| compound | space group | functional | remark | energy change from FM to the most stable non-FM ordering [meV per magnetic atom] |
|---|---|---|---|---|
| Fe3V2O8 | Cmc21 | r²SCAN+U | - | -82 |
| CuPd2Rb2S4 | Pm | r²SCAN+rVV10 | - | -10 |
| Ca3CrO4 | Pmmm | DFT-r2SCAN | - | -322 |
| Nb2S2Se | C222_1 | r²SCAN+rVV10 | - | -17 |
| MoO4P | P-1 | r²SCAN+U | - | -87 |
| MnN4NiTi2 | P4/mmm | DFT-r2SCAN | - | -205 |
| Na2O6TcW | P2_1/c | r²SCAN+U | - | -148 |
| Mn3Si | Pm-3m | DFT-r2SCAN | - | -119 |
| LuCuO3 | R3c | r²SCAN+U | - | -280 |
| MnO5ScTh | P-1 | r²SCAN+U | the magnetic order is undecided | -12 |
| GeLiMn | F-43m | DFT-r2SCAN | - | 185 |
| AgCo4Cu5La2 | Pmmm | DFT-r2SCAN | - | -44 |
| FeMgNiSe4Sn | Pm | r²SCAN+rVV10 | - | -89 |
| Ti2O3 (titanium(III) oxide) | Immm | r²SCAN+U | - | -118.7 |
| VBSeS3 | C2/m | r²SCAN+rVV10 | the magnetic order is undecided | 0.0 |
| BaIr2O5 | Imma | DFT-r2SCAN | - | 7 |
| NaO4V2 | Cmcm | DFT-r2SCAN | - | -30 |